Relaxed structures from a DFT study of these cases:
- tetrakis(dimethylamido)hafnium adsorbed on a full inhibitor layer of 3-hexyne (bound by hexyne → C6H9* + ½ H2; 3.2 per nm²) on bare cubic TaN(100), distorted
- the reaction Hf(NMe2)4 → C8H23HfN4* + H* (by C-H scission, on the surface's metal atoms; Hf(NMe2)4 = tetrakis(dimethylamido)hafnium) at a full inhibitor layer of 3-hexyne (bound by hexyne → C6H9* + ½ H2; 3.2 per nm²) on bare cubic TaN(100), distorted
- tetrakis(dimethylamido)hafnium adsorbed on a full inhibitor layer of 3-hexyne (bound by hexyne → C6H9* + ½ H2; 3.2 per nm²), less one molecule per cell, on bare cubic TaN(100), distorted
- the reaction Hf(NMe2)4 → C8H23HfN4* + H* (by C-H scission, on the surface's metal atoms; Hf(NMe2)4 = tetrakis(dimethylamido)hafnium) at a full inhibitor layer of 3-hexyne (bound by hexyne → C6H9* + ½ H2; 3.2 per nm²), less one molecule per cell, on bare cubic TaN(100), distorted
- the reaction Hf(NMe2)4 → Hf(NMe2)3* + NMe2* (Hf(NMe2)4 = tetrakis(dimethylamido)hafnium) at a full inhibitor layer of 3-hexyne (bound by hexyne → C6H9* + ½ H2; 3.2 per nm²), less one molecule per cell, on bare cubic TaN(100), distorted

They can include metastable forms and reference structures, such as a clean host or a free molecule. Learned potentials proposed many of the starting structures, and made any amorphous part.

A slab (C32H60HfN52Ta48), relaxed in r2SCAN+rVV10 with the first 32 atoms held:
193
Lattice="12.4087 0 0 0 12.4087 0 0 0 27.5" pbc="T T F"
N 0 0 6
N 3.102 0 6
N 6.204 0 6
N 9.306 0 6
Ta 1.551 1.551 6
Ta 4.653 1.551 6
Ta 7.755 1.551 6
Ta 10.858 1.551 6
N 0 3.102 6
N 3.102 3.102 6
N 6.204 3.102 6
N 9.306 3.102 6
Ta 1.551 4.653 6
Ta 4.653 4.653 6
Ta 7.755 4.653 6
Ta 10.858 4.653 6
N 0 6.204 6
N 3.102 6.204 6
N 6.204 6.204 6
N 9.306 6.204 6
Ta 1.551 7.755 6
Ta 4.653 7.755 6
Ta 7.755 7.755 6
Ta 10.858 7.755 6
N 0 9.306 6
N 3.102 9.306 6
N 6.204 9.306 6
N 9.306 9.306 6
Ta 1.551 10.858 6
Ta 4.653 10.858 6
Ta 7.755 10.858 6
Ta 10.858 10.858 6
N 7.758 1.732 8.049
N 10.848 4.823 8.038
N 4.636 11.016 8.047
N 1.521 1.732 8.051
Ta 3.282 3.079 8.126
Ta 6.024 3.144 8.12
N 1.548 4.464 8.058
N 7.787 4.466 8.061
N 4.679 7.548 8.1
N 1.542 7.902 8.057
N 7.754 7.926 8.083
Ta 3.278 9.261 8.127
Ta 9.506 9.268 8.109
N 1.602 10.676 8.062
N 7.771 10.667 8.103
N 10.836 11.037 8.07
Ta 0.158 0.023 8.217
Ta 2.95 0.035 8.157
Ta 9.135 0.013 8.151
N 4.669 1.412 8.169
N 10.857 1.384 8.198
Ta 9.511 3.099 8.155
Ta 12.218 3.083 8.171
N 4.633 4.791 8.205
Ta 6.369 6.149 8.224
Ta 2.958 6.177 8.169
Ta 9.164 6.194 8.168
N 10.869 7.584 8.184
Ta 12.25 9.27 8.153
Ta 6.331 12.397 8.225
Ta 0.133 6.206 8.261
Ta 6.05 9.314 8.251
Ta 7.695 1.486 10.148
Ta 1.492 4.707 10.149
Ta 10.913 10.815 10.14
Ta 1.477 10.887 10.13
Ta 7.704 7.737 10.159
Ta 4.728 7.828 10.208
Ta 7.657 10.862 10.177
N 3.106 3.071 10.31
N 6.165 3.139 10.33
N 9.281 3.063 10.334
Ta 7.687 4.719 10.349
N 9.302 9.322 10.339
Ta 4.643 10.787 10.349
N 3.1 12.365 10.33
Ta 1.498 1.473 10.375
N 0.012 3.025 10.399
Ta 10.947 4.607 10.392
N 3.113 6.219 10.389
N 6.133 6.217 10.449
N 9.308 6.214 10.384
Ta 1.492 7.716 10.372
N 3.058 9.286 10.363
N 12.395 9.281 10.409
N 9.257 12.362 10.387
N 12.316 6.245 10.469
N 6.139 12.389 10.464
N 12.339 12.389 10.468
N 6.274 9.295 10.63
Ta 4.694 1.526 10.8
Ta 10.789 1.462 10.831
Ta 4.558 4.69 10.868
Ta 10.768 7.791 10.861
H 4.498 10.718 12.123
C 1.535 1.322 12.623
H 7.97 1.741 12.592
C 11.242 4.585 12.635
C 7.755 4.745 12.577
C 1.539 7.647 12.614
C 3.985 1.168 12.676
H 12.335 4.694 12.737
C 11.487 8.058 12.749
C 10.716 0.809 12.788
C 5.222 1.596 12.814
C 10.767 2.128 12.754
H 7.882 3.691 12.84
C 5.281 4.941 12.754
C 3.99 4.669 12.878
H 8.682 5.235 12.887
H 1.55 6.589 12.902
C 10.174 7.936 12.852
H 2.503 8.062 12.945
H 5.867 8.314 12.855
H 0.632 0.829 12.985
H 1.467 2.358 12.987
H 2.739 11.979 13.035
H 10.847 5.51 13.064
H 7.53 0.146 13.223
H 6.674 10.283 13.183
C 2.752 0.647 13.268
H 6.631 6.408 13.341
H 0.527 9.428 13.301
C 6.572 5.311 13.37
C 0.389 8.337 13.368
H 11.469 11.358 13.449
C 7.584 1.206 13.476
C 10.804 3.395 13.503
H 8.242 8.505 13.512
H 2.035 4.254 13.683
C 5.232 8.371 13.736
H 9.756 11.558 13.663
C 10.712 12.096 13.759
C 6.232 1.766 13.886
H 9.788 3.575 13.88
C 9.127 7.986 13.906
C 3.025 4.585 14.014
H 4.586 7.537 13.987
H 5.622 11.443 13.991
H 6.338 2.833 14.109
H 8.789 6.958 14.092
C 6.176 10.512 14.129
H 8.349 1.346 14.242
H 2.743 0.719 14.368
H 11.434 3.291 14.4
H 6.617 5.055 14.444
H 2.88 5.611 14.383
H 0.388 8.099 14.443
N 5.259 9.437 14.502
H 5.896 1.291 14.82
H 3.577 2.657 14.831
H 1.473 11.23 14.807
H 6.933 10.646 14.911
H 2.071 9.588 15.023
H 9.907 9.655 15.05
C 10.957 0.108 15.207
C 3.504 3.693 15.16
C 9.573 8.629 15.217
H 11.928 0.601 15.295
H 10.199 0.82 15.539
H 4.495 3.996 15.506
C 1.736 10.485 15.569
H 10.407 8.076 15.654
H 8.758 8.65 15.947
H 10.945 11.66 15.886
H 2.814 3.739 16.006
H 4.637 6.09 16.101
H 0.818 10.208 16.108
H 2.135 6.428 16.329
Hf 4.295 9.647 16.427
H 2.2 0.583 16.472
N 2.778 10.961 16.462
H 5.705 7.363 16.684
H 5.534 12.096 16.695
C 4.748 6.856 16.877
N 3.646 7.806 16.857
C 2.359 7.189 17.089
H 1.568 7.939 17.059
H 7.194 11.725 17.177
C 2.416 12.168 17.166
C 6.142 11.627 17.482
N 5.76 10.238 17.678
H 3.226 0.073 17.827
H 4.837 6.351 17.849
H 1.517 12.014 17.78
H 2.325 6.697 18.07
H 5.999 12.222 18.394
H 7.609 9.594 18.467
C 6.537 9.595 18.711
H 6.217 8.56 18.842
H 6.423 10.107 19.676

A slab (C32H60HfN52Ta48), relaxed in r2SCAN+rVV10 with the first 32 atoms held:
193
Lattice="12.4087 0 0 0 12.4087 0 0 0 27.5" pbc="T T F"
N 0 0 6
N 3.102 0 6
N 6.204 0 6
N 9.306 0 6
Ta 1.551 1.551 6
Ta 4.653 1.551 6
Ta 7.755 1.551 6
Ta 10.858 1.551 6
N 0 3.102 6
N 3.102 3.102 6
N 6.204 3.102 6
N 9.306 3.102 6
Ta 1.551 4.653 6
Ta 4.653 4.653 6
Ta 7.755 4.653 6
Ta 10.858 4.653 6
N 0 6.204 6
N 3.102 6.204 6
N 6.204 6.204 6
N 9.306 6.204 6
Ta 1.551 7.755 6
Ta 4.653 7.755 6
Ta 7.755 7.755 6
Ta 10.858 7.755 6
N 0 9.306 6
N 3.102 9.306 6
N 6.204 9.306 6
N 9.306 9.306 6
Ta 1.551 10.858 6
Ta 4.653 10.858 6
Ta 7.755 10.858 6
Ta 10.858 10.858 6
N 1.543 1.731 8.034
N 1.551 4.471 8.047
N 10.844 4.833 8.041
N 1.559 7.912 8.047
N 4.651 11.035 8.031
N 7.778 1.74 8.052
Ta 3.295 3.085 8.114
Ta 6.03 3.14 8.117
N 7.791 4.487 8.067
N 4.643 7.554 8.053
N 7.733 7.937 8.058
Ta 9.485 9.278 8.128
Ta 12.239 9.262 8.132
N 1.571 10.674 8.068
N 7.735 10.661 8.052
N 10.86 11.033 8.066
Ta 0.178 0.026 8.182
Ta 2.959 0.014 8.2
Ta 6.352 0.003 8.201
Ta 9.15 0.009 8.179
N 4.677 1.413 8.159
N 10.862 1.389 8.193
Ta 9.513 3.113 8.159
Ta 12.22 3.092 8.161
N 4.645 4.796 8.205
Ta 0.139 6.21 8.231
Ta 2.962 6.191 8.231
Ta 6.353 6.179 8.228
Ta 9.162 6.215 8.207
N 10.864 7.593 8.184
Ta 3.276 9.271 8.212
Ta 5.989 9.287 8.174
Ta 10.908 10.799 10.135
Ta 1.594 10.875 10.141
Ta 7.741 10.884 10.138
Ta 7.766 1.492 10.152
Ta 1.541 4.716 10.155
Ta 7.789 7.701 10.179
N 0.039 3.012 10.337
N 3.117 3.071 10.306
N 6.189 3.123 10.309
Ta 7.716 4.71 10.349
N 0.02 9.299 10.335
Ta 4.604 10.862 10.324
N 3.152 0.014 10.407
Ta 1.56 1.471 10.37
N 9.319 3.059 10.351
Ta 10.959 4.604 10.387
N 6.175 6.206 10.445
N 9.35 6.178 10.424
N 12.34 6.267 10.433
Ta 1.549 7.726 10.39
Ta 4.772 7.824 10.444
N 6.266 9.342 10.35
N 9.332 9.301 10.383
N 6.197 12.403 10.416
N 9.304 12.363 10.431
N 12.386 12.367 10.403
N 3.144 6.224 10.457
N 3.07 9.301 10.471
Ta 4.733 1.533 10.827
Ta 10.829 1.457 10.82
Ta 4.566 4.673 10.838
Ta 10.795 7.785 10.908
H 4.65 10.85 12.114
H 7.729 8.164 12.34
H 7.165 9.869 12.404
H 8.045 1.599 12.539
C 1.516 1.31 12.603
H 0.142 4.422 12.597
C 11.446 4.503 12.591
C 7.791 4.657 12.561
C 1.5 7.629 12.618
C 4.012 1.329 12.71
C 10.84 2.098 12.75
C 5.309 4.827 12.717
C 4.884 8.107 12.717
C 11.563 8.211 12.738
C 10.799 0.778 12.766
C 5.302 1.572 12.817
H 7.947 3.595 12.782
C 4.02 4.558 12.838
H 4.11 8.88 12.792
H 0.705 0.645 12.902
H 1.19 2.303 12.939
H 8.703 5.159 12.891
H 1.24 6.601 12.899
C 10.383 7.652 12.963
H 2.487 7.819 13.041
C 7.239 8.941 13.016
H 11.259 5.469 13.058
H 4.465 7.173 13.124
H 0.713 9.604 13.058
H 7.531 12.388 13.082
C 0.473 8.555 13.295
H 11.552 11.293 13.307
H 2.842 12.193 13.331
C 2.777 0.882 13.358
C 7.65 1.019 13.394
C 6.589 5.162 13.364
H 6.617 6.26 13.414
C 10.914 3.373 13.485
N 6.033 8.492 13.568
H 9.848 11.492 13.575
H 2.346 3.593 13.719
C 10.81 12.017 13.678
H 9.898 3.618 13.821
H 7.987 9.119 13.791
C 6.34 1.615 13.871
C 3.055 4.391 13.954
H 2.451 5.306 14.005
H 8.439 1.073 14.146
H 8.625 7.081 14.072
H 6.501 2.658 14.164
C 9.7 7.208 14.217
H 2.747 9.884 14.261
H 2.739 1.153 14.424
H 11.512 3.26 14.402
H 6.615 4.826 14.409
H 0.505 8.47 14.388
H 10.072 6.203 14.456
H 5.994 1.091 14.77
H 6.548 11.149 14.867
C 11.095 12.34 15.142
H 12.072 0.409 15.24
H 9.644 9.151 15.2
H 4.313 3.221 15.274
C 3.72 4.138 15.304
C 2.667 10.156 15.316
C 9.98 8.13 15.404
H 2.595 11.251 15.381
H 10.347 0.619 15.544
H 8.215 11.225 15.455
H 4.383 4.967 15.559
H 11.048 8.171 15.619
Hf 5.502 8.668 15.563
H 1.719 9.749 15.699
C 7.17 11.061 15.767
H 11.092 11.436 15.756
H 7.484 6.405 15.956
H 2.976 4.036 16.097
N 3.796 9.657 16.061
H 9.461 7.786 16.3
N 6.99 9.768 16.393
H 6.894 11.89 16.438
H 6.531 5.087 16.654
N 5.62 7.001 16.731
C 6.792 6.151 16.763
C 3.739 10.093 17.445
H 8.778 9.828 17.515
H 3.722 11.19 17.524
C 7.698 9.666 17.645
H 7.334 6.252 17.717
H 4.4 5.623 17.774
C 4.715 6.675 17.816
H 3.816 7.292 17.769
H 2.84 9.712 17.952
H 4.608 9.737 18.009
H 7.556 8.676 18.081
H 7.346 10.414 18.373
H 5.189 6.83 18.798

A slab (C24H36N48Ta48), relaxed in r2SCAN+rVV10 with the first 32 atoms held:
156
Lattice="12.4087 0 0 0 12.4087 0 0 0 22.5" pbc="T T F"
N 0 0 6
N 3.102 0 6
N 6.204 0 6
N 9.306 0 6
Ta 1.551 1.551 6
Ta 4.653 1.551 6
Ta 7.755 1.551 6
Ta 10.858 1.551 6
N 0 3.102 6
N 3.102 3.102 6
N 6.204 3.102 6
N 9.306 3.102 6
Ta 1.551 4.653 6
Ta 4.653 4.653 6
Ta 7.755 4.653 6
Ta 10.858 4.653 6
N 0 6.204 6
N 3.102 6.204 6
N 6.204 6.204 6
N 9.306 6.204 6
Ta 1.551 7.755 6
Ta 4.653 7.755 6
Ta 7.755 7.755 6
Ta 10.858 7.755 6
N 0 9.306 6
N 3.102 9.306 6
N 6.204 9.306 6
N 9.306 9.306 6
Ta 1.551 10.858 6
Ta 4.653 10.858 6
Ta 7.755 10.858 6
Ta 10.858 10.858 6
N 1.516 1.746 8.048
N 7.75 1.75 8.047
N 7.769 4.465 8.05
N 10.854 4.836 8.041
Ta 3.276 3.082 8.128
Ta 6.013 3.144 8.124
N 1.553 4.481 8.054
N 4.692 7.555 8.102
N 1.537 7.905 8.056
N 7.799 7.926 8.081
Ta 3.266 9.244 8.116
Ta 9.527 9.277 8.116
N 1.615 10.686 8.076
N 7.812 10.69 8.097
N 4.616 11.018 8.131
N 10.833 11.06 8.073
Ta 0.157 0.035 8.218
Ta 6.344 0.008 8.201
Ta 9.128 0.037 8.159
Ta 2.946 0.059 8.151
N 4.67 1.414 8.175
N 10.853 1.402 8.197
Ta 9.499 3.122 8.162
Ta 12.214 3.096 8.162
N 4.644 4.798 8.2
Ta 2.976 6.186 8.166
Ta 6.385 6.164 8.203
Ta 9.157 6.186 8.186
N 10.877 7.585 8.165
Ta 6.114 9.314 8.202
Ta 12.253 9.287 8.155
Ta 0.139 6.212 8.268
Ta 10.923 10.84 10.146
Ta 1.475 10.903 10.138
Ta 7.699 1.504 10.152
Ta 1.505 4.721 10.151
Ta 7.672 7.843 10.184
Ta 4.777 7.866 10.205
Ta 4.735 10.763 10.216
Ta 7.622 10.797 10.195
N 3.092 3.064 10.298
N 6.164 3.146 10.331
N 9.276 3.085 10.345
N 3.108 12.352 10.325
Ta 1.484 1.482 10.382
N 0.011 3.044 10.395
Ta 10.954 4.625 10.396
Ta 7.703 4.746 10.353
N 3.139 6.235 10.376
N 6.16 6.237 10.401
N 9.314 6.262 10.374
Ta 1.516 7.708 10.378
N 0.011 9.291 10.41
N 3.109 9.32 10.391
N 9.306 9.354 10.354
N 9.252 12.367 10.357
N 12.329 6.259 10.474
N 6.142 12.401 10.457
N 12.336 12.406 10.467
Ta 4.663 1.526 10.809
Ta 10.784 1.478 10.827
Ta 4.569 4.689 10.84
Ta 10.8 7.823 10.87
N 6.221 9.319 10.885
C 1.499 1.346 12.617
H 7.913 1.789 12.563
C 11.211 4.602 12.632
C 7.722 4.881 12.578
C 1.6 7.602 12.605
C 3.948 1.173 12.682
C 10.732 2.144 12.747
C 5.26 5.044 12.716
C 10.695 0.824 12.781
C 5.185 1.604 12.817
C 4.016 4.613 12.848
H 12.302 4.702 12.762
C 11.549 8.067 12.75
H 7.803 3.837 12.902
H 8.652 5.362 12.897
H 1.603 6.541 12.885
H 2.57 7.994 12.944
C 10.229 8.042 12.854
H 0.595 0.858 12.976
H 1.418 2.39 12.953
H 10.813 5.531 13.052
H 2.66 12.014 13.144
H 7.485 0.187 13.219
H 6.557 6.608 13.164
C 2.706 0.695 13.304
C 6.528 5.517 13.308
H 0.628 9.39 13.342
C 0.463 8.3 13.375
H 11.447 11.367 13.426
C 7.545 1.252 13.457
C 10.74 3.416 13.488
H 8.498 9.018 13.56
H 2.042 4.483 13.661
H 9.74 11.581 13.682
H 9.71 3.597 13.821
C 10.702 12.11 13.752
C 6.193 1.802 13.883
C 9.194 8.237 13.902
C 3.083 4.343 13.975
H 8.583 7.329 13.963
H 6.282 2.874 14.095
H 8.322 1.4 14.209
H 3.165 3.276 14.215
H 2.696 0.838 14.396
H 11.331 3.321 14.411
H 6.573 5.361 14.397
H 0.462 8.038 14.442
H 5.874 1.321 14.816
H 3.304 6.247 14.984
C 10.984 0.126 15.191
C 3.373 5.183 15.216
H 10.382 9.48 15.219
H 11.958 0.616 15.255
C 9.761 8.584 15.275
H 10.234 0.838 15.54
H 4.38 4.986 15.588
H 10.388 7.771 15.645
H 10.986 11.681 15.872
H 2.665 4.961 16.017
H 8.967 8.761 16.004

A slab (C24H36N48Ta48), relaxed in r2SCAN+rVV10 with the first 32 atoms held:
156
Lattice="12.4087 0 0 0 12.4087 0 0 0 22.5" pbc="T T F"
N 0 0 6
N 3.102 0 6
N 6.204 0 6
N 9.306 0 6
Ta 1.551 1.551 6
Ta 4.653 1.551 6
Ta 7.755 1.551 6
Ta 10.858 1.551 6
N 0 3.102 6
N 3.102 3.102 6
N 6.204 3.102 6
N 9.306 3.102 6
Ta 1.551 4.653 6
Ta 4.653 4.653 6
Ta 7.755 4.653 6
Ta 10.858 4.653 6
N 0 6.204 6
N 3.102 6.204 6
N 6.204 6.204 6
N 9.306 6.204 6
Ta 1.551 7.755 6
Ta 4.653 7.755 6
Ta 7.755 7.755 6
Ta 10.858 7.755 6
N 0 9.306 6
N 3.102 9.306 6
N 6.204 9.306 6
N 9.306 9.306 6
Ta 1.551 10.858 6
Ta 4.653 10.858 6
Ta 7.755 10.858 6
Ta 10.858 10.858 6
N 10.844 4.822 8.037
Ta 2.885 0.027 8.077
N 4.63 1.415 8.113
N 1.501 1.744 8.067
N 7.726 1.702 8.061
Ta 3.274 3.099 8.143
Ta 6.013 3.149 8.118
N 1.524 4.463 8.061
N 7.772 4.461 8.076
N 4.637 7.524 8.067
N 1.553 7.908 8.064
N 7.77 7.913 8.068
Ta 9.488 9.278 8.119
N 1.582 10.655 8.065
N 7.718 10.674 8.103
N 10.854 11.029 8.058
Ta 0.149 0.021 8.21
Ta 9.14 0.001 8.152
N 10.848 1.387 8.174
Ta 9.486 3.106 8.159
Ta 12.208 3.089 8.174
N 4.623 4.798 8.215
Ta 6.352 6.135 8.218
Ta 0.132 6.221 8.242
Ta 2.932 6.169 8.173
Ta 9.164 6.178 8.198
N 10.846 7.587 8.183
Ta 3.29 9.264 8.17
Ta 6.028 9.287 8.164
Ta 12.251 9.253 8.158
N 4.586 10.997 8.175
Ta 6.23 12.391 8.293
Ta 10.909 10.82 10.139
Ta 1.481 10.859 10.126
Ta 7.759 1.457 10.154
Ta 1.466 4.68 10.156
Ta 7.691 7.696 10.155
Ta 4.728 7.848 10.167
Ta 7.75 10.831 10.181
N 3.04 12.401 10.164
N 3.091 3.038 10.313
N 6.162 3.098 10.345
Ta 1.525 1.451 10.393
N 0.016 3.011 10.425
N 9.279 3.032 10.356
Ta 10.916 4.595 10.395
Ta 7.665 4.717 10.372
N 3.096 6.212 10.381
N 6.102 6.197 10.44
N 9.297 6.199 10.418
Ta 1.484 7.693 10.371
N 9.289 9.293 10.371
N 12.399 9.267 10.414
N 3.113 9.361 10.385
N 9.305 12.361 10.4
N 12.311 6.234 10.453
N 6.21 9.347 10.545
Ta 4.714 11.073 10.507
N 12.35 12.375 10.477
Ta 4.786 1.423 10.608
N 6.39 12.344 10.624
Ta 4.506 4.668 10.845
Ta 10.828 1.462 10.877
Ta 10.769 7.797 10.877
C 4.217 12.277 12.314
H 2.315 11.197 12.51
C 1.892 0.953 12.56
C 11.18 4.606 12.634
C 7.654 4.658 12.598
C 1.567 7.647 12.599
C 4.889 1.03 12.651
H 12.26 4.793 12.749
C 5.185 4.889 12.743
C 10.63 0.819 12.828
C 10.789 2.132 12.794
H 7.719 3.579 12.812
C 3.893 4.606 12.83
C 11.518 8.074 12.753
H 1.579 6.593 12.899
C 10.203 7.977 12.864
H 2.535 8.054 12.925
C 2.791 12.135 12.883
H 2.355 1.831 13.024
H 8.589 5.089 12.97
H 10.719 5.513 13.036
H 0.921 0.815 13.054
H 0.576 9.439 13.306
C 6.469 5.235 13.388
H 6.53 6.334 13.38
C 0.43 8.348 13.365
C 10.803 3.412 13.525
H 1.869 4.572 13.541
H 9.48 11.59 13.483
H 8.404 8.817 13.574
H 11.196 11.387 13.689
C 10.389 12.128 13.794
H 7.243 1.477 13.867
H 9.794 3.557 13.931
C 2.89 4.431 13.917
C 9.155 8.086 13.91
C 5.074 1.624 14.001
H 5.067 2.713 13.963
H 8.616 7.131 13.959
H 2.853 11.97 13.968
H 2.928 3.382 14.236
H 11.458 3.34 14.405
H 6.495 4.943 14.449
H 0.441 8.109 14.438
C 6.439 1.164 14.54
H 6.48 0.076 14.623
H 4.288 1.296 14.695
H 3.109 6.385 14.829
C 3.143 5.334 15.123
C 10.271 0.178 15.245
H 10.246 9.401 15.238
H 9.458 0.899 15.35
C 9.694 8.461 15.287
H 6.631 1.599 15.523
H 4.128 5.135 15.549
H 11.193 0.666 15.566
H 10.379 7.694 15.651
H 2.394 5.172 15.9
H 10.073 11.751 15.919
H 8.888 8.574 16.016

A slab (C32H60HfN52Ta48), relaxed in r2SCAN+rVV10 with the first 32 atoms held:
193
Lattice="12.4087 0 0 0 12.4087 0 0 0 27.5" pbc="T T F"
N 0 0 6
N 3.102 0 6
N 6.204 0 6
N 9.306 0 6
Ta 1.551 1.551 6
Ta 4.653 1.551 6
Ta 7.755 1.551 6
Ta 10.858 1.551 6
N 0 3.102 6
N 3.102 3.102 6
N 6.204 3.102 6
N 9.306 3.102 6
Ta 1.551 4.653 6
Ta 4.653 4.653 6
Ta 7.755 4.653 6
Ta 10.858 4.653 6
N 0 6.204 6
N 3.102 6.204 6
N 6.204 6.204 6
N 9.306 6.204 6
Ta 1.551 7.755 6
Ta 4.653 7.755 6
Ta 7.755 7.755 6
Ta 10.858 7.755 6
N 0 9.306 6
N 3.102 9.306 6
N 6.204 9.306 6
N 9.306 9.306 6
Ta 1.551 10.858 6
Ta 4.653 10.858 6
Ta 7.755 10.858 6
Ta 10.858 10.858 6
N 1.525 1.735 8.046
N 7.754 1.729 8.05
N 10.838 4.832 8.045
N 7.738 7.914 8.049
Ta 2.936 0.019 8.095
Ta 9.131 -0.001 8.144
N 4.669 1.418 8.111
Ta 3.289 3.101 8.124
Ta 9.517 3.109 8.149
Ta 6.024 3.155 8.133
N 1.547 4.476 8.057
N 7.799 4.467 8.091
N 4.661 7.525 8.054
N 1.523 7.912 8.056
Ta 9.469 9.287 8.121
Ta 12.225 9.258 8.136
N 1.582 10.659 8.055
N 7.737 10.651 8.108
N 10.849 11.035 8.053
Ta 0.159 0.023 8.199
N 10.86 1.391 8.164
Ta 12.22 3.104 8.172
N 4.621 4.803 8.212
Ta 6.35 6.131 8.235
Ta 2.938 6.189 8.205
Ta 9.167 6.201 8.188
N 10.845 7.596 8.207
Ta 3.262 9.251 8.205
Ta 6.016 9.297 8.176
N 4.634 11.002 8.172
Ta 6.355 12.373 8.191
Ta 0.126 6.217 8.253
Ta 7.735 1.479 10.126
Ta 7.712 7.646 10.142
Ta 10.907 10.825 10.129
Ta 1.509 10.911 10.121
N 3.087 0.062 10.188
Ta 1.467 4.722 10.165
Ta 4.687 7.833 10.177
N 9.338 0.014 10.323
Ta 1.541 1.493 10.347
N 3.092 3.064 10.314
N 9.299 3.054 10.338
N 0.006 9.307 10.347
N 9.317 9.261 10.336
N 0.021 3.002 10.381
N 6.13 3.043 10.365
Ta 10.954 4.606 10.39
Ta 7.681 4.691 10.361
N 3.098 6.225 10.439
N 9.29 6.152 10.42
Ta 1.509 7.774 10.383
N 6.201 9.34 10.447
Ta 7.746 10.833 10.376
N 6.233 12.405 10.417
N 12.358 12.391 10.45
N 6.096 6.182 10.454
N 12.321 6.293 10.453
N 3.099 9.393 10.47
Ta 4.618 11.005 10.485
Ta 4.704 1.422 10.863
Ta 10.832 1.481 10.859
Ta 4.529 4.642 10.851
Ta 10.763 7.785 10.884
H 4.256 8.529 12.394
N 7.946 10.936 12.365
H 2.105 11.232 12.38
C 1.829 1.01 12.518
C 4.162 12.102 12.487
H 7.989 0.622 12.606
H 0.169 4.407 12.573
C 7.708 4.496 12.572
C 11.477 4.535 12.598
C 1.447 7.88 12.633
H 8.239 8.883 12.594
H 7.82 3.41 12.721
H 5.872 7.808 12.724
C 11.468 8.288 12.725
C 10.819 0.826 12.824
C 4.701 1.085 12.784
C 10.831 2.149 12.78
C 3.917 4.639 12.837
C 5.235 4.756 12.758
C 2.621 12.127 12.818
H 8.642 4.936 12.929
C 10.333 7.641 12.934
H 0.844 0.916 12.985
H 2.335 1.841 13.014
H 1.269 6.861 12.991
H 0.502 9.806 12.979
H 11.344 5.511 13.067
H 2.407 8.186 13.061
C 7.695 12.115 13.144
C 4.883 8.032 13.155
C 7.962 9.757 13.186
C 0.347 8.755 13.266
C 6.536 5.007 13.416
H 4.402 7.08 13.4
H 6.631 12.224 13.382
C 10.937 3.426 13.511
H 6.63 6.096 13.506
H 10.242 11.328 13.548
H 2.087 5.389 13.554
H 6.98 9.58 13.642
H 11.924 11.704 13.726
H 2.285 3.688 13.783
C 10.921 12.143 13.824
H 9.93 3.685 13.862
C 2.828 4.639 13.851
H 2.425 11.939 13.898
H 8.539 7.317 14.048
H 8.708 9.837 13.992
C 4.656 1.709 14.149
H 6.698 2.422 14.131
H 4.173 2.679 14.058
C 9.617 7.146 14.145
H 8.264 12.11 14.08
H 9.714 6.056 14.178
N 4.987 8.893 14.308
H 11.546 3.31 14.421
H 0.387 8.728 14.362
H 6.558 4.634 14.45
Hf 4.205 10.759 14.455
H 4.012 1.131 14.835
C 6.009 1.94 14.825
H 6.453 1.006 15.154
H 6.746 8.055 15.153
C 10.69 0.189 15.264
C 3.253 4.901 15.293
H 1.332 12.134 15.345
H 9.739 0.719 15.353
H 3.676 5.902 15.392
C 5.68 8.203 15.385
H 10.121 8.828 15.432
C 10.14 7.735 15.454
N 2.484 10.355 15.515
H 7.169 10.59 15.545
H 11.475 0.88 15.58
H 4.008 4.186 15.624
H 5.251 7.208 15.553
H 11.174 7.429 15.625
H 5.896 2.588 15.699
H 0.404 10.668 15.701
C 1.357 11.185 15.887
H 2.398 4.835 15.97
H 3.196 8.431 16.023
N 5.295 11.42 16.038
H 10.678 11.755 15.958
H 9.542 7.399 16.305
H 1.465 8.667 16.274
H 5.61 8.767 16.314
C 2.449 9.155 16.341
C 6.686 11.153 16.342
H 7.258 12.08 16.493
H 3.622 12.331 16.946
H 1.379 11.431 16.961
C 4.678 12.139 17.139
H 5.172 0.698 17.305
H 6.779 10.568 17.27
H 2.618 9.39 17.404
H 4.75 11.569 18.077
